{"compound": "SrMgZn2Ga2", "space_group": "C2/m", "method": "LDA", "density of states within about 0.4 eV of the Fermi level [states/eV per atom]": 0.399}
{"compound": "CoAl₆Si₂", "space_group": "P31m, no. 157", "system": "substitutional germanium on the silicon site (Ge_Si), on 1 of 12 sublattice sites", "method": "r²SCAN", "density of states within about 0.4 eV of the Fermi level [states/eV per atom]": 0.240}
{"compound": "NbMoSi", "space_group": "P31m, no. 157", "system": "substitutional antimony on the silicon site (Sb_Si) (9-fold site), on 1 of 9 sublattice sites", "method": "r²SCAN", "lattice constant a [Å]": 6.978, "lattice constant c [Å]": 3.348, "mean distance from the doped site to its 9 nearest neighbours [Å]": 2.783, "change in volume per atom [%]": 2.088}
{"compound": "Hf₂Ge", "space_group": "I4/mcm, no. 140", "method": "SevenNet-0 (machine-learned potential)", "volume [Å³ per atom]": 19.5}
{"compound": "TiV₂Cr", "space_group": "P4/mmm, no. 123", "method": "r²SCAN", "density of states within about 0.4 eV of the Fermi level [states/eV per atom]": 1.345}
{"compound": "Be₂Re", "system": "(10-10) slab, thickness: approx. 11 Å", "method": "r²SCAN", "density of states within about 0.2 eV of the Fermi level [states/eV per atom]": 0.429}
{"compound": "CsCr₅S₈", "space_group": "C2/m, no. 12", "system": "substitutional selenium on the sulfur site (Se_S) (site 1 of 4), on 1 of 16 sublattice sites", "method": "GGA-PBEsol", "remark": "not the ground state", "net spin moment of the cell [μB]": 30, "largest spin moment on one atom [μB]": 2.773}
{"compound": "Cs₂PdTeSe", "space_group": "Pmc2₁, no. 26", "method": "GGA-PBEsol", "hole mass (harmonic mean over directions) [m_e]": 1.617, "shear modulus (Hill average) [GPa]": 6.53, "Young's modulus (Hill average) [GPa]": 18.03, "highest zone-centre vibration of the computed cell [cm⁻¹]": 217.5, "Poisson's ratio (Hill average)": 0.380, "longitudinal speed of sound in a polycrystal [km/s]": 2.439}
{"compound": "ScCu₃Ga₂", "space_group": "P6₃/mmc, no. 194", "method": "SOGGA", "computed band gap [eV]": 0.00}
{"compound": "Y₃AsS₂", "space_group": "P-3m1, no. 164", "system": "(11-20)-oriented surface, 3.9 Å thick layer", "method": "PET-MAD-S 1.6 (machine-learned potential)", "surface energy [J/m²]": 1.23}
{"compound": "Rb2TiBr6", "space_group": "Fm-3m", "method": "PET-OMat-S+D3(BJ) (machine-learned potential)", "volume [Å³ per atom]": 31.8}
{"compound": "CaAuZn₂", "space_group": "Cmcm, no. 63", "system": "(010)-oriented surface, 9.9 Å thick layer", "method": "HSEsol", "computed band gap [eV]": 0.00}